Calculated properties

crystal & functional & work function change upon adsorption at one adsorbate per 1.0 nm² [eV] & highest harmonic vibrational frequency of the adsorbate [cm⁻¹] \\
\hline
AlH3Cl adsorbed on Al-terminated NiAl(100) & rev-vdW-DF2 & 0.83 & 1555 \\